DFT results

Within r2SCAN, Ba2Pt2Ag [Immm] is found to have a DOS(EF) of 0.32 per eV per atom.

Sc₃Pd₂AuIn₃ [P6̄2m, no. 189] was studied in r2SCAN, where its DOS(EF) equals 0.42 per eV per atom.